Computed values

Ca₂AlTiSi₂O₉F (space group P1)
functional: DFT-r2SCAN
remark: signs depend on the cell's orientation
piezoelectric strain constant d21: 0.3 pC/N
piezoelectric strain constant d22: -0.1 pC/N
piezoelectric strain constant d23: -0.2 pC/N
piezoelectric strain constant d24: -0.8 pC/N
piezoelectric strain constant d25: -0.4 pC/N
piezoelectric strain constant d26: 0.9 pC/N

Ba2CoGe2O7 (space group P-421m)
functional: r2SCAN+U and HSE06
remark: signs depend on the cell's orientation
piezoelectric strain constant d14: 4.4 pC/N
piezoelectric strain constant d36: -0.9 pC/N

Mg2ZnTe3 (space group Cc)
functional: r2SCAN+rVV10 and r2SCAN
remark: signs depend on the cell's orientation
piezoelectric strain constant d31: 1.1 pC/N
piezoelectric strain constant d32: 1.2 pC/N
piezoelectric strain constant d33: -2.4 pC/N
piezoelectric strain constant d35: -0.3 pC/N

ordered YAgTe₁.₅S₀.₅ (space group Cm)
functional: r2SCAN+rVV10 and r2SCAN
remark: signs depend on the cell's orientation
piezoelectric strain constant d31: 3.9 pC/N
piezoelectric strain constant d32: -5.3 pC/N
piezoelectric strain constant d33: -0.3 pC/N
piezoelectric strain constant d35: -2.7 pC/N

BaDyFe4O7 (space group P1)
functional: r2SCAN+U and HSE06
remark: signs depend on the cell's orientation
piezoelectric strain constant d21: 3.2 pC/N
piezoelectric strain constant d22: -5.6 pC/N
piezoelectric strain constant d23: 6.1 pC/N
piezoelectric strain constant d24: -25.5 pC/N
piezoelectric strain constant d25: -18.6 pC/N
piezoelectric strain constant d26: -4.2 pC/N

ZnGa₂TeS₃ (space group P1)
functional: DFT-r2SCAN
remark: signs depend on the cell's orientation
piezoelectric strain constant d21: 0.4 pC/N
piezoelectric strain constant d22: 0.7 pC/N
piezoelectric strain constant d23: -0.5 pC/N
piezoelectric strain constant d24: -0.5 pC/N
piezoelectric strain constant d25: -1.4 pC/N
piezoelectric strain constant d26: 0.7 pC/N

Ti₃TeO₈ (space group P1)
functional: DFT-r2SCAN
remark: signs depend on the cell's orientation
piezoelectric strain constant d11: -7.1 pC/N
piezoelectric strain constant d12: -6.3 pC/N
piezoelectric strain constant d13: -9.5 pC/N
piezoelectric strain constant d14: -7.8 pC/N
piezoelectric strain constant d15: 1.3 pC/N
piezoelectric strain constant d16: 11.3 pC/N

Zn2MnTaO6 (space group P1)
functional: r2SCAN+U and HSE06
remark: signs depend on the cell's orientation
piezoelectric strain constant d11: 1.9 pC/N
piezoelectric strain constant d12: -0.9 pC/N
piezoelectric strain constant d13: -1.5 pC/N
piezoelectric strain constant d14: -1.1 pC/N
piezoelectric strain constant d15: 0.2 pC/N
piezoelectric strain constant d16: -0.6 pC/N

CaSb₂F₁₂ (space group C2)
functional: r2SCAN+rVV10 and r2SCAN
remark: signs depend on the cell's orientation
piezoelectric strain constant d34: -1.8 pC/N
piezoelectric strain constant d36: 0.2 pC/N

GeTeSe (space group P1)
functional: r2SCAN+rVV10 and r2SCAN
remark: signs depend on the cell's orientation
piezoelectric strain constant d31: -1.0 pC/N
piezoelectric strain constant d32: -1.0 pC/N
piezoelectric strain constant d33: 22.9 pC/N
piezoelectric strain constant d34: 19.2 pC/N
piezoelectric strain constant d35: -5.6 pC/N
piezoelectric strain constant d36: -8.3 pC/N

MgZn3O4 (space group Cm)
functional: DFT-r2SCAN
remark: signs depend on the cell's orientation
piezoelectric strain constant d31: -8.4 pC/N
piezoelectric strain constant d32: 2.8 pC/N
piezoelectric strain constant d33: 5.2 pC/N
piezoelectric strain constant d35: -2.5 pC/N

CuAuGa₂Te₄ (space group I-4)
functional: r2SCAN+rVV10 and r2SCAN
remark: signs depend on the cell's orientation
piezoelectric strain constant d14: 0.7 pC/N
piezoelectric strain constant d15: 2.1 pC/N
piezoelectric strain constant d31: 1.1 pC/N
piezoelectric strain constant d36: 3.1 pC/N

hexagonal LiCdBO₃
functional: DFT-r2SCAN
remark: signs depend on the cell's orientation
piezoelectric strain constant d11: 0.3 pC/N
piezoelectric strain constant d22: -4.4 pC/N

In₃(PO₄)₂ (space group I-43d)
functional: DFT-r2SCAN
remark: signs depend on the cell's orientation
piezoelectric strain constant d14: 49.5 pC/N

Ba₃As₄ (space group Fdd2)
functional: r2SCAN+rVV10 and r2SCAN
remark: signs depend on the cell's orientation
piezoelectric strain constant d15: -4.6 pC/N
piezoelectric strain constant d24: 0.5 pC/N
piezoelectric strain constant d31: -0.7 pC/N
piezoelectric strain constant d32: 0.2 pC/N
piezoelectric strain constant d33: -1.7 pC/N

Cu₃O₂(AsO₄) (space group Cmc2₁)
functional: r2SCAN and HSE06
remark: signs depend on the cell's orientation
piezoelectric strain constant d15: -0.3 pC/N
piezoelectric strain constant d24: 0.7 pC/N
piezoelectric strain constant d31: 2.7 pC/N
piezoelectric strain constant d32: -0.3 pC/N
piezoelectric strain constant d33: 2.7 pC/N

BaW2TeO9 (space group P21)
functional: DFT-r2SCAN
remark: signs depend on the cell's orientation
piezoelectric strain constant d14: 10.8 pC/N
piezoelectric strain constant d16: 14.9 pC/N
piezoelectric strain constant d21: 2.0 pC/N
piezoelectric strain constant d22: 5.3 pC/N
piezoelectric strain constant d23: -1.4 pC/N
piezoelectric strain constant d25: 6.3 pC/N

Pb3Zn3(TeO6)(PO4)2 (space group P321)
functional: DFT-r2SCAN
remark: signs depend on the cell's orientation
piezoelectric strain constant d11: 7.4 pC/N
piezoelectric strain constant d14: 10.5 pC/N

TiV7O12 (space group P1)
functional: r2SCAN+U and HSE06
remark: signs depend on the cell's orientation
piezoelectric strain constant d31: -1.0 pC/N
piezoelectric strain constant d32: -0.9 pC/N
piezoelectric strain constant d33: 3.0 pC/N
piezoelectric strain constant d34: 2.9 pC/N
piezoelectric strain constant d35: 2.7 pC/N
piezoelectric strain constant d36: 0.7 pC/N

CsTi₃O(PO₄)(P₂O₇)₂ (space group Cm)
functional: DFT-r2SCAN
remark: signs depend on the cell's orientation
piezoelectric strain constant d31: -0.1 pC/N
piezoelectric strain constant d32: 0.2 pC/N
piezoelectric strain constant d33: -0.3 pC/N
piezoelectric strain constant d35: -3.5 pC/N

ZnGa₂Se₃S (space group P1)
functional: DFT-r2SCAN
remark: signs depend on the cell's orientation
piezoelectric strain constant d31: 0.0 pC/N
piezoelectric strain constant d32: 0.2 pC/N
piezoelectric strain constant d33: -0.3 pC/N
piezoelectric strain constant d34: 0.6 pC/N
piezoelectric strain constant d35: -0.2 pC/N
piezoelectric strain constant d36: -2.3 pC/N

HfOS (space group P2₁3)
functional: DFT-r2SCAN
remark: signs depend on the cell's orientation
piezoelectric strain constant d14: -9.4 pC/N

La2ZnTi3O10 (space group I-4m2)
functional: DFT-r2SCAN
remark: signs depend on the cell's orientation
piezoelectric strain constant d15: 0.2 pC/N
piezoelectric strain constant d31: -0.2 pC/N

Ga5P3Se3 (space group Pmm2)
functional: DFT-r2SCAN
remark: signs depend on the cell's orientation
piezoelectric strain constant d15: 4.1 pC/N
piezoelectric strain constant d24: 3.2 pC/N
piezoelectric strain constant d31: 1.1 pC/N
piezoelectric strain constant d32: 0.5 pC/N
piezoelectric strain constant d33: -0.3 pC/N